## stishovite (SiO2) (P42/mnm)
G0W0+BSE results
refractive index at λ = 589 nm from the Bethe–Salpeter equation: 1.771
lab value: refractive index = 1.812 (crystalline, 6-coordinated Si, at 589 nm, mean over crystal directions if anisotropic)

## La8Pt2Se2TeS3 (C2/m), -0.75% biaxial strain in the (100) plane
HSE06 results
near-Fermi-level density of states (DOS, window half-width ≈ 0.4 eV): 0.489 states/eV per atom
strain energy E_s: 1.723 meV atom⁻¹
direction-averaged in-plane stress σ_ip (positive for tension): -1.359 GPa

## Mg2ScTiIr2Zn2 (P-4m2)
r²SCAN results
volume per atom: 15.8 Å³/atom

## Co4Al3Si (R3), +1.8% shear deformation between [1-100] and [0001]
PET-OMat-S (machine-learned potential) results
strain energy E_s: 0.991 meV atom⁻¹
tangential stress: 1.507 GPa

## Li2RhGa (F-43m), +1.2% equibiaxial strain in (001)
MACE-MPA-0 (machine-learned potential) results
frequency of the lowest Γ-point optical mode (negative values denote imaginary frequencies): 162.0 1/cm

## Y2NiGe3 (P6/mmm), -1.5% equibiaxial strain in (11-20)
PBEsol results
near-Fermi-level density of states (DOS, window half-width ≈ 0.4 eV): 0.393 states/eV per atom
strain energy E_s: 5.477 meV atom⁻¹
direction-averaged in-plane stress σ_ip (positive for tension): -3.012 GPa

## ordered Ga0.4Sc0.6N (C2/m), +2% equibiaxial strain in (010)
PBEsol results
hole effective mass m_h* harmonically averaged over directions: 0.477 m₀
strain energy E_s: 9.686 meV atom⁻¹
direction-averaged in-plane stress σ_ip (positive for tension): 7.310 GPa

## Li3NbSeTe3 (R3m)
r²SCAN results
average electron effective mass: 1.44 m₀